DFT results

the Hf5Ru6Sn(001) surface (Immm) (film 6.8 angstroms in thickness) was studied in N12, where its work function Φ equals 4.20 eV.
A sheet of AlIn2Se3 (P1) (2 layers) was studied in rev-vdW-DF2, where its conduction band minimum below the vacuum level equals 4.52 eV.
Experiment gives undoped GeS2 (amorphous) an optical gap of 3.07 eV (298 K, Tauc gap). Pb substituting for Ge (site 1 of 6) in GeS2 (Pc) (1 in 12) was studied in TASK, where its computed widest band gap in the vicinity of the Fermi level equals 1.826 eV and its computed gap between the highest occupied and lowest unoccupied levels equals 1.826 eV.
A (110) film of RhPt2Ni2Al5 (about 8 Å thick (on the ordered crystal's own axes), with Co for the outermost Pt) was studied in HSE06 hybrid DFT, where its magnetic moment equals 0.12 μ_B/atom.
the Mn2FeSn(110) surface (F-43m) (film 8.4 angstroms in thickness) was studied in DFT (PBEsol), where its electronic density of states near the Fermi level (within about 0.2 eV) equals 0.980 states/eV per atom, its spin polarisation near the Fermi level equals -2.87 % and its largest local spin magnetic moment μ_spin equals 3.541 μB.
Within r²SCAN+D4, CdZn5Te6 (Cm) (remark: doubtful: it includes the strain energy of another functional's geometry) is found to have a formation energy per atom of -0.54 eV/atom.
Within HSE06 hybrid DFT, the point defect V_Ta⁰ in Ti3TaSn2 (P-3m1) (supercell of 54 atoms) is found to have an electronic density of states near the Fermi level (within about 0.4 eV) of 0.543 states/eV per atom.
Within HSE06 hybrid DFT, the SrNiGe2(100) surface (Cmmm) (film 6.2 angstroms in thickness) is found to have a computed energy gap of 0.00 eV.
Within DFT (PBEsol), ordered Mg0.4Zn0.6Se0.4Te0.6 (R3m) is found to have a mean atomic volume of 27.3 Å³ per atom.
The point defect Bi_Ge in thortveitite-type indium germanate (substitution level 1/6) was studied in r2SCAN meta-GGA, where its total spin moment ms of the cell equals 1 μB and its largest local spin magnetic moment μ_spin equals 0.255 μB.
Within r2SCAN meta-GGA, the point defect V_O⁰ (site 2 of 2) in Ba2RuAlO6 (R-3m) (40-atom supercell, referenced to the pure elements) (remark: not the ground state) is found to have a defect formation energy of 3.69 eV.
Within SevenNet-l3i5 (machine-learned potential), V8Ga4BC3 (R3m) is found to have a bulk modulus K of 156 GPa.
Within DFT (PBEsol), the ordered Ba0.5Sr0.5Te(110) surface (P4/mmm) (film 6.8 angstroms in thickness) is found to have a computed energy gap of 1.73 eV.
Within PET-OMat-S (machine-learned potential), LaCr2P2 (I4/mmm) (remark: without LO-TO splitting) is found to have a highest optical phonon frequency at Γ of 375 cm⁻¹.
The (10-11) surface of Cr2Pd2C (R-3m) (7.2 Å film) was studied in HSEsol, where its magnetic moment equals 1.22 μ_B/atom.
Within HSE06 hybrid DFT, the (11-20) surface of Ca4Ag2InGa (R-3m) (10.4 Å film) is found to have an electronic density of states near the Fermi level (within about 0.2 eV) of 0.556 states/eV per atom.
Within r2SCAN meta-GGA, the point defect V_Ta⁰ (site 1 of 2) in ordered Ta2.5Nb0.5Rh (P-4m2) (supercell of 32 atoms) is found to have an electronic density of states near the Fermi level (within about 0.4 eV) of 0.699 states/eV per atom.
Within DFT (PBEsol), the point defect Al_Ga (5-fold site) in TbGa6 (P4/nbm) (substitution level 1/24) is found to have an electronic density of states near the Fermi level (within about 0.4 eV) of 1.087 states/eV per atom, a spin polarisation near the Fermi level of -80.39 %, a total spin moment ms of the cell of 23.54 μB and a largest local spin magnetic moment μ_spin of 5.856 μB.
Cs2RbAlCl6 (Fm-3m) was studied in r2SCAN meta-GGA, where its a-axis lattice constant equals 10.84 Å.
Within TM, Mn substituting for Al (6-fold site) in delta-Al3Ni2 (P-3m1) (1 in 18) is found to have an electronic density of states near the Fermi level (within about 0.4 eV) of 0.339 states/eV per atom, a spin polarisation near the Fermi level of 2.63 %, a total spin moment ms of the cell of 4.322 μB and a largest local spin magnetic moment μ_spin of 3.589 μB.
Within TM, HfTiAuN (Cmcm) is found to have an electronic density of states near the Fermi level (within about 0.2 eV) of 0.318 states/eV per atom.
Within MS0, the point defect P_Se in a sheet of ordered HfS1.5Se0.5 (substitution level 1/6) (remark: doubtful: it includes the strain energy of another functional's geometry) is found to have a substitution energy E_sub of 2.46 eV.
Within SCAN, the point defect V_Pt⁰ (next to 8 Al, 5 Pt and 1 Ru) in RuRhPt2Al4 (P4mm) (supercell of 32 atoms) is found to have an electronic density of states near the Fermi level (within about 0.4 eV) of 0.286 states/eV per atom.
ordered Hg2NI0.75Cl0.25 (P-3m1) was studied in PET-OMat-S (machine-learned potential), where its mean atomic volume equals 29.4 Å³ per atom.